DFT results

Sn5Te7 (C2/m) / GGA-PBEsol / rigidity modulus: 11 GPa / elastic modulus: 31 GPa
Fe2VSe3 (Pmmn) / r²SCAN+rVV10 / interlayer sliding barrier: 6.37 meV/Å² / sliding energy barrier (higher value if there are two interlayer gaps): 6.37 meV/Å²
Nb3B2 (P4/mbm), (221) face / GGA-PBEsol / γ_surf: 3.41 J/m²
Li2HgSiSe4 (I-42m) / r²SCAN+rVV10 (remark: with most of the surface rearranged) / particle elongation (Gibbs–Wulff construction): 1 / flatness of the Wulff construction: 1.066 / area fraction of the dominant facet family in the Wulff shape: 52 % / mean specific surface energy of the Wulff polyhedron: 0.48 J/m² / energy of formation of a 5 nm nanocrystal: -0.735 eV/atom / sphericity (Wulff construction): 0.95
Y3AlC (Pm-3m), (110) surface / r²SCAN+rVV10 / γ_surf: 1.52 J/m²
CNS2F5 (P-1) / r²SCAN+rVV10 / rigidity modulus: 6 GPa / elastic modulus: 16 GPa
SrMg4Ag2 (I4/mmm) / r²SCAN / ΔE_f: -0.06 eV/atom
Zr2Mn3Ni (R-3m), (02-21) face / r²SCAN / work function: 3.91 eV
Fe2Pd6Cu (Fmmm) / r²SCAN / density ρ: 10.64 g/cm³ / formation energy with respect to competing phases: -2 meV per atom / cohesion energy: 4.37 eV/atom / density of states at the Fermi level: 0.55 per eV per atom
Na3BiO4 (P2/c) / r²SCAN+rVV10 / rigidity modulus: 47 GPa / elastic modulus: 116 GPa
Ga2Se5 (C2/m) / r²SCAN+rVV10 / energy cost of exfoliation per unit area (ΔE_exf): 17.9 meV/Å² / exfoliation energy without dispersion correction: 5.4 meV/Å²
Ti2TaSi2 (P4/mbm), (211) face / r²SCAN / work function: 4.18 eV
Er4RuHg (F-43m) / r²SCAN+rVV10 / B_0: 74 GPa
Y3C2 (P-3m1), orbitals: C Y / r²SCAN+D4 / ionisation energy of a free-standing layer: 3.73 eV / ΔE_vac across an isolated layer: 0.00 eV / calculated band gap shift of the free-standing single layer relative to the bulk: 0.00 eV / 2D magnetization M_2D of a freestanding layer: 0 μB per nm² / energy cost of exfoliation per unit area (ΔE_exf): 84.1 meV/Å²
Co4OsAl (C2/m) / r²SCAN / average volume per atom: 12.0 A^3/atom
TiVCu2 (P4/nmm) / r²SCAN / density ρ: 7.08 g/cm³ / formation energy with respect to competing phases: 54 meV per atom / cohesion energy: 4.33 eV/atom / density of states at the Fermi level: 0.78 per eV per atom
Zr5CuBi3 (P63/mcm), (11-20) surface / r²SCAN+rVV10 / γ_surf: 1.47 J/m²
Fe12CoGe3 (Pm-3m) / r²SCAN / net magnetic moment μ: 2.06 μB per atom
SrThN2 (R-3m) / HSE / HSE06 conduction-band complexity factor: 3.8 / minimum eigenvalue of the electron effective mass tensor at the HSE06 level: 0.40 m_e / HSE06 conduction-band effective mass in the heavy-mass direction: 0.45 m_e / assured Fermi surface complexity factor for electrons from HSE06: 3.8 / assured electron density-of-states effective mass (HSE06): 1.05 m_e / smallest vertical energy difference, up to 5 eV, between the electron band and the next band near the conduction band edge in HSE06: 3.23 eV
HfSnO4 (P2/c) / r²SCAN / density ρ: 8.27 g/cm³ / formation energy with respect to competing phases: 31 meV per atom / cohesion energy: 6.30 eV/atom
BaCaSn (Pnma) / evGW0 / calculated band gap: 0.80 eV
Mn2Pd6Cu (Immm) / r²SCAN (remark: 71% if the elements aren't told apart) / area fraction of the dominant facet family in the Wulff shape: 40.3 %
Sc4Al2O (I4/mmm), (001) face / r²SCAN+rVV10 / work function: 3.50 eV
CaGa2Te4 (Cccm), (011) face / r²SCAN+rVV10 / γ_surf: 0.30 J/m²